{"formula": "a-Ga-Zn-O (cation ratio Ga:Zn = 2:1)", "case": "O atom (bonded to 2 Ga and 1 Zn at 1.85 to 2.02 Å), defect-free, quenched sample 4", "xc": "DFT (r2SCAN)", "remark": "such values missed their lab check; a learned potential made the glass", "quadrupole coupling C_Q of ¹⁷O [MHz]": 4.77, "field-gradient asymmetry η": 0.59}
{"formula": "a-In-Zn-O (cation ratio In:Zn = 1:3)", "case": "O atom (bonded to 2 In and 2 Zn; to 1 In and 3 Zn without the defect; 2.99 Å from the defect) at interstitial H (charge +1; as a hydroxyl; nearest metals Zn at 2.4 Å, Zn at 2.5 Å, In at 2.6 Å, In at 2.9 Å and Zn at 2.9 Å)", "xc": "HSE06 on r2SCAN geometries", "remark": "such values missed their lab check; a learned potential made the glass; includes a lasting rearrangement of the glass", "quadrupole coupling C_Q of ¹⁷O [MHz]": -1.66}
{"formula": "amorphous In-Zn oxide (In:Zn = 1:2)", "case": "O atom (bonded to 1 In and 3 Zn at 1.92 to 2.19 Å), defect-free, quenched sample 7", "xc": "DFT (r2SCAN)", "remark": "such values missed their lab check; a learned potential made the glass", "quadrupole coupling C_Q of ¹⁷O [MHz]": 1.95, "field-gradient asymmetry η": 0.64}
{"formula": "non-crystalline InGaZnO4 formed by cooling at 3 kelvin per picosecond", "case": "O atom (bonded to 1 Ga and 3 Zn; 2.91 Å from the defect) at an O vacancy holding one H (charge -1; as H on metal; the missing O was bonded to 2 Ga and 2 Zn; nearest metals Ga at 1.6 Å, Zn at 1.7 Å, Zn at 2.0 Å, Ga at 2.5 Å and Zn at 3.4 Å)", "xc": "LAK on r2SCAN geometries", "remark": "such values missed their lab check; a learned potential made the glass; it may ionize in a larger cell; metals trap two of the electrons, and in HSE06 such forms are almost never as stable as charge +1", "quadrupole coupling C_Q of ¹⁷O [MHz]": -3.42}
{"formula": "amorphous InGaZnO_x (In/Ga/Zn molar ratio 2/3/1)", "case": "O atom (bonded to 1 In and 2 Ga; 3.07 Å from the defect) at interstitial H (charge +1; as a hydroxyl; nearest metals Ga at 2.5 Å, In at 2.7 Å, In at 2.9 Å, Zn at 3.1 Å and Ga at 3.1 Å)", "xc": "LAK on r2SCAN geometries", "remark": "such values missed their lab check; a learned potential made the glass", "quadrupole coupling C_Q of ¹⁷O [MHz]": 5.75}
{"formula": "a-In-Ga-O (cation ratio In:Ga = 2:1)", "case": "O atom (bonded to 2 In and 1 Ga; 2.53 Å from the defect) at an O vacancy (charge 0; the missing O was bonded to 4 In; nearest metals In at 1.8 Å, In at 2.1 Å, In at 2.3 Å, In at 2.7 Å and Ga at 3.7 Å)", "xc": "LAK on r2SCAN geometries", "remark": "such values missed their lab check; a learned potential made the glass", "quadrupole coupling C_Q of ¹⁷O [MHz]": 4.50}
{"formula": "a-Ga-Zn-O (cation ratio Ga:Zn = 1:1)", "case": "O atom (bonded to 2 Ga and 1 Zn at 1.83 to 2.05 Å) (the lower in coupling of 2 such), defect-free, quenched sample 5", "xc": "HSE06 on r2SCAN geometries", "remark": "such values missed their lab check; a learned potential made the glass", "quadrupole coupling C_Q of ¹⁷O [MHz]": 5.97}
{"formula": "amorphous InGaZnO_x (In/Ga/Zn molar ratio 1/4/1)", "case": "O atom (bonded to 1 In and 2 Ga at 1.84 to 2.16 Å), defect-free, quenched sample 5", "xc": "HSE06 on r2SCAN geometries", "remark": "such values missed their lab check; a learned potential made the glass", "quadrupole coupling C_Q of ¹⁷O [MHz]": 6.33}
{"formula": "a-In-Ga-O (cation ratio In:Ga = 1:2)", "case": "O atom (bonded to 2 In and 1 Ga; 3.31 Å from the defect) at an O vacancy holding one H (charge -1; as H on metal; the missing O was bonded to 2 In and 1 Ga; nearest metals In at 1.9 Å, In at 1.9 Å, Ga at 1.9 Å, In at 3.3 Å and Ga at 3.5 Å)", "xc": "DFT (r2SCAN)", "remark": "such values missed their lab check; a learned potential made the glass; metals trap two of the electrons, and in HSE06 such forms are almost never as stable as charge +1", "quadrupole coupling C_Q of ¹⁷O [MHz]": 5.91, "field-gradient asymmetry η": 0.40}
{"formula": "a-Ga-Zn-O (cation ratio Ga:Zn = 5:1)", "case": "O atom (bonded to 3 Ga; 2.48 Å from the defect) at interstitial H (charge -1; as H on metal; nearest metals Zn at 1.6 Å, Ga at 1.8 Å, Ga at 2.7 Å, Ga at 2.8 Å and Ga at 2.8 Å)", "xc": "LAK on r2SCAN geometries", "remark": "such values missed their lab check; a learned potential made the glass; usually not the lowest form at this charge", "quadrupole coupling C_Q of ¹⁷O [MHz]": 6.24}
{"formula": "amorphous InGaZnO_x (In/Ga/Zn molar ratio 10/1/1)", "case": "O atom (bonded to 3 In; 3.57 Å from the defect) at an O vacancy holding one H (charge +1; as H on metal; the missing O was bonded to 2 In and 1 Ga; nearest metals In at 1.8 Å, In at 2.2 Å, Ga at 2.8 Å, In at 3.2 Å and In at 3.6 Å)", "xc": "LAK on r2SCAN geometries", "remark": "such values missed their lab check; a learned potential made the glass", "quadrupole coupling C_Q of ¹⁷O [MHz]": 4.59}
{"formula": "a-In-Ga-O (cation ratio In:Ga = 1:5)", "case": "O atom (bonded to 1 In and 2 Ga; 2.87 Å from the defect) at an O vacancy (charge 0; the missing O was bonded to 3 Ga; nearest metals Ga at 1.5 Å, Ga at 1.6 Å, Ga at 2.3 Å, In at 3.5 Å and Ga at 3.7 Å)", "xc": "HSE06 on r2SCAN geometries", "remark": "such values missed their lab check; a learned potential made the glass", "quadrupole coupling C_Q of ¹⁷O [MHz]": 5.55}
{"formula": "a-In-Zn-O (cation ratio In:Zn = 1:1)", "case": "O atom (bonded to 2 In and 2 Zn; 3.56 Å from the defect) at an O vacancy holding two H (charge 0; as two H on metals; the missing O was bonded to 3 In and 1 Zn; nearest metals Zn at 1.9 Å, In at 2.1 Å, In at 2.2 Å, In at 2.8 Å and In at 3.0 Å)", "xc": "HSE06 on r2SCAN geometries", "remark": "such values missed their lab check; a learned potential made the glass", "quadrupole coupling C_Q of ¹⁷O [MHz]": 2.23}
{"formula": "amorphous InGaZnO_x (In/Ga/Zn molar ratio 5/1/6)", "case": "O atom (of a hydroxyl; neighbours In at 2.14 Å (which has 6 O), In at 2.40 Å (5 O); H at 0.988 Å; 0.99 Å from the defect) at an O vacancy holding two H (charge +2; as one H on metal and a hydroxyl; the missing O was bonded to 2 In and 1 Ga; nearest metals Ga at 1.8 Å, In at 2.3 Å, In at 2.4 Å, Zn at 3.4 Å and Zn at 3.7 Å)", "xc": "DFT (r2SCAN)", "remark": "such values missed their lab check; a learned potential made the glass; the sign means little, as η is near 1", "quadrupole coupling C_Q of ¹⁷O [MHz]": 5.03, "field-gradient asymmetry η": 0.82}
{"formula": "a-In-Zn-O (cation ratio In:Zn = 1:5)", "case": "O atom (bonded to 2 In and 2 Zn; 3.18 Å from the defect) at interstitial H (charge +1; as a hydroxyl; nearest metals Zn at 2.2 Å, Zn at 2.4 Å, Zn at 2.5 Å, Zn at 2.6 Å and Zn at 3.0 Å)", "xc": "LAK on r2SCAN geometries", "remark": "such values missed their lab check; a learned potential made the glass; includes a lasting rearrangement of the glass", "quadrupole coupling C_Q of ¹⁷O [MHz]": 2.34}
{"formula": "amorphous-phase Ga2O3", "case": "O atom (bonded to 3 Ga at 1.85 to 1.97 Å), defect-free, quenched sample 6", "xc": "DFT (r2SCAN)", "remark": "such values missed their lab check; a learned potential made the glass; the sign means little, as η is near 1", "quadrupole coupling C_Q of ¹⁷O [MHz]": 3.78, "field-gradient asymmetry η": 0.99}
{"formula": "a-Ga-Zn-O (cation ratio Ga:Zn = 1:2)", "case": "O atom (bonded to 1 Ga and 3 Zn; 3.11 Å from the defect) at interstitial H (charge -1; as a hydroxyl; nearest metals Ga at 2.3 Å, Zn at 2.4 Å, Ga at 2.6 Å, Ga at 2.7 Å and Zn at 2.8 Å)", "xc": "LAK on r2SCAN geometries", "remark": "such values missed their lab check; a learned potential made the glass; it may ionize in a larger cell; metals trap two of the electrons, and in HSE06 such forms are almost never as stable as charge +1; the sign means little, as η is near 1", "quadrupole coupling C_Q of ¹⁷O [MHz]": -1.05}
{"formula": "amorphous InGaZnO_x (In/Ga/Zn molar ratio 1/3/2)", "case": "O atom (bonded to 2 Ga and 2 Zn; 3.47 Å from the defect) at an O vacancy holding one H (charge +1; as H on metal; the missing O was bonded to 2 Ga and 2 Zn; nearest metals Zn at 1.7 Å, Ga at 1.9 Å, Ga at 2.3 Å, Zn at 2.4 Å and Ga at 3.4 Å)", "xc": "DFT (r2SCAN)", "remark": "such values missed their lab check; a learned potential made the glass", "quadrupole coupling C_Q of ¹⁷O [MHz]": 2.67, "field-gradient asymmetry η": 0.63}
{"formula": "amorphous In-Ga-Zn oxide (In:Ga:Zn = 4:1:1)", "case": "O atom (bonded to 2 In and 1 Ga; 3.11 Å from the defect) at interstitial H (charge -1; as a hydroxyl; nearest metals Zn at 2.4 Å, In at 2.7 Å, In at 3.1 Å, Ga at 3.1 Å and Ga at 3.2 Å)", "xc": "DFT (r2SCAN)", "remark": "such values missed their lab check; a learned potential made the glass; it may ionize in a larger cell; metals trap two of the electrons, and in HSE06 such forms are almost never as stable as charge +1; includes a lasting rearrangement of the glass", "quadrupole coupling C_Q of ¹⁷O [MHz]": 5.10, "field-gradient asymmetry η": 0.15}
{"formula": "amorphous In-Ga-Zn oxide (In:Ga:Zn = 2:1:2)", "case": "O atom (bonded to 1 In, 2 Ga and 1 Zn; 2.84 Å from the defect) at interstitial H (charge -1; as H on metal; nearest metals Ga at 1.7 Å, In at 1.8 Å, Zn at 3.0 Å, In at 3.0 Å and Zn at 3.1 Å)", "xc": "HSE06 on r2SCAN geometries", "remark": "such values missed their lab check; a learned potential made the glass; usually not the lowest form at this charge; includes a lasting rearrangement of the glass", "quadrupole coupling C_Q of ¹⁷O [MHz]": 2.10}
{"formula": "amorphous InGaZnO_x (In/Ga/Zn molar ratio 1/2/1)", "case": "O atom (bonded to 2 Ga and 1 Zn; 2.76 Å from the defect) at an O vacancy holding one H (charge -1; as H on metal; the missing O was bonded to 1 In, 1 Ga and 1 Zn; nearest metals In at 1.6 Å, Zn at 1.9 Å, Ga at 2.1 Å, Ga at 3.1 Å and Ga at 3.3 Å)", "xc": "HSE06 on r2SCAN geometries", "remark": "such values missed their lab check; a learned potential made the glass; it may ionize in a larger cell; metals trap two of the electrons, and in HSE06 such forms are almost never as stable as charge +1; includes a lasting rearrangement of the glass", "quadrupole coupling C_Q of ¹⁷O [MHz]": 4.91}
{"formula": "amorphous InGaZnO_x (In/Ga/Zn molar ratio 2/1/3)", "case": "O atom (bonded to 2 In and 1 Zn; 3.01 Å from the defect) at interstitial H (charge -1; as H on metal; nearest metals Zn at 1.6 Å, In at 1.9 Å, In at 3.1 Å, In at 3.3 Å and Zn at 3.5 Å)", "xc": "LAK on r2SCAN geometries", "remark": "such values missed their lab check; a learned potential made the glass; usually not the lowest form at this charge", "quadrupole coupling C_Q of ¹⁷O [MHz]": 4.40}
{"formula": "amorphous InGaZnO_x (In/Ga/Zn molar ratio 1/1/4)", "case": "O atom (bonded to 4 Zn; 2.76 Å from the defect) at an O vacancy holding two H (charge 0; as two H on metals; the missing O was bonded to 1 In, 1 Ga and 2 Zn; nearest metals Ga at 1.8 Å, Zn at 2.1 Å, In at 2.4 Å, Zn at 2.6 Å and Ga at 3.3 Å)", "xc": "DFT (r2SCAN)", "remark": "such values missed their lab check; a learned potential made the glass", "quadrupole coupling C_Q of ¹⁷O [MHz]": 1.37, "field-gradient asymmetry η": 0.15}
{"formula": "amorphous In-Ga-Zn oxide (In:Ga:Zn = 2:1:1)", "case": "O atom (bonded to 2 In and 2 Zn; 3.10 Å from the defect) at an O vacancy holding one H (charge +1; as H on metal; the missing O was bonded to 1 In and 2 Ga; nearest metals Ga at 1.7 Å, Ga at 2.2 Å, In at 2.3 Å, In at 3.0 Å and Zn at 3.4 Å)", "xc": "DFT (r2SCAN)", "remark": "such values missed their lab check; a learned potential made the glass", "quadrupole coupling C_Q of ¹⁷O [MHz]": 3.33, "field-gradient asymmetry η": 0.61}